Calculated properties

Task: estimate the r2SCAN meta-GGA result for Rh4Cu3CaO12 (No. 204).
Answer: magnetic polarization J 0.058 T and DOS spin polarization at EF -98 %

Q: What does r2SCAN meta-GGA give for CaMg3Rh2 (P6/mmm)?
A: The lightness (L*) is 77, the a* is 1, the b* is 1 and the CIELAB chroma C* is 2.

Task: estimate the r2SCAN meta-GGA result for CaSnO3 (C2/c).
Answer: conduction-band density-of-states effective mass 0.39 mₑ, effective DOS Nc (T = 300 K) 6e+18 cm⁻³, energy offset of the second conduction band from the first 2.09 eV, effective hole mass 2.3 mₑ, effective hole mass for density of states calculations 3.2 mₑ and Nv at 300 K 1.4e+20 cm⁻³

Q: What does r2SCAN+U+rVV10 give for Rb2BaMnI6 (R-3)?
A: The E_hull is 66 meV per atom, the mass per unit volume is 4.13 g/cc and the DFT+SOC formation energy is -1.494 eV per atom.

Q: What does r2SCAN meta-GGA give for IrCa3SrO6 (No. 5)?
A: The site-averaged Ir spin moment (incl. induced contributions) is 1 μ_B.

Q: What does r2SCAN+rVV10 give for C12H22CoN4O6 (No. 2)?
A: The magnetic polarization J is 0.093 T.

Q: What does r2SCAN meta-GGA give for Zn9Sc2La (No. 166)?
A: The Zn 3d PDOS per atom integrated over occupied states is 10 and the band center ε_3d − EF of occupied Zn states is -7.52 eV.

Task: estimate the r2SCAN+rVV10 result for BiLa6Sb3Te2 (No. 12).
Answer: DOS at the Fermi level (SOC included) 0.38 per eV per atom

Task: estimate the r2SCAN meta-GGA result for AlBaH5 (No. 33).
Answer: pressure coefficient of the band gap dE_g/dP -22.2 meV/GPa, computed volume deformation potential of the band gap aV 0.88 eV, computed dE_g^dir/d ln V -0.18 eV and bulk modulus (K) 39.6 GPa

Q: What does r2SCAN+rVV10 give for C18H12N2NiS2 (No. 14)?
A: The N atomic magnetic moment μ(N) is 0.03 μ_B, the Ni atomic magnetic moment μ(Ni) is 1.43 μ_B and the S atomic magnetic moment μ(S) is 0.07 μ_B.

Q: What does r2SCAN+rVV10 give for IrY8S3 (No. 186)?
A: The volume per atom is 26.9 Å3/atom.

Task: estimate the r2SCAN meta-GGA result for TaAgS2 (No. 194).
Answer: reflection dip wavelength λ_dip 460 nm and reflectance R(λ_dip) 21 %

Task: estimate the r2SCAN meta-GGA result for Y8C3OS3 (No. 166).
Answer: volume per atom 19.5 Å3/atom

Task: estimate the r2SCAN + SOC result for OsLiCsH6 (No. 8).
Answer: valence-band spin splitting 5 meV, linear-in-k valence-band spin-splitting parameter 0.07 eV Å and spin-orbit-induced spin splitting in the conduction band 13 meV

Task: estimate the r2SCAN+U result for Cu2CrTi3P6O24 (No. 146).
Answer: formation enthalpy -2.53 eV per atom

Q: What does r2SCAN meta-GGA give for PaLaBa2O6 (No. 14)?
A: The effective hole mass parallel to b is 1.4 mₑ, the valence-band hole effective mass at an angle of 9° to a is 1.5 mₑ and the hole effective mass at 9 degrees from the direction perpendicular to the ab plane is 2.9 mₑ.